At the optB88-vdW level, rhombohedral La2LuAlS6 (R3) shows an effective mass of electrons of 0.77 m_0.
At the HSE06 level, hexagonal Zr6PtSb2 (P-62m) shows a DOS near E_F (about ±0.4 eV) of 0.497 states/eV per atom.
According to HSE06+D3, orthorhombic PH2F3 (Cmcm) (at 0.5 GPa) has a theoretical band gap of 8.5 eV.
According to r²SCAN, V2Ga3 (C2/m) (on the lattice of V2Al3) has an average nearest-neighbor distance of 2.604 angstrom and a mean first-shell distance ⟨R⟩ for the Ga site of 2.820 angstrom.
At the HSE06 level, monoclinic Ba2SrCaS4 (P2/m) shows a cell parameter a of 7.512 angstrom, a cell length b of 4.338 angstrom, a c-axis lattice parameter of 7.540 angstrom, a crystal density of 3.801 g/cc, an average nearest-neighbor distance of 3.019 angstrom and a conventional unit cell angle β of 109.4 degrees.
At the r²SCAN level, cubic TiPtSi (F-43m) shows a mean atomic volume of 17 Å^3/atom.
According to EAM (force field), orthorhombic TaW5 (Cmmm) (at 1.5 GPa) has a lowest zone-centre optic mode frequency (negative when imaginary) of 122.9 cm⁻¹.
At the HSE06 level, orthorhombic Pt3Cu2Ge (Cmmm) shows a DOS near E_F (about ±0.2 eV) of 0.243 states/eV per atom, an arithmetic mean of the Voigt and Reuss shear moduli of 62.22 GPa, a Hill-averaged Young's modulus of 169.2 GPa, a VRH Poisson's ratio of 0.359, a speed of sound (longitudinal, polycrystalline) of 4.264 km s⁻¹ and an aggregate shear-wave velocity V_S of 1.998 km s⁻¹.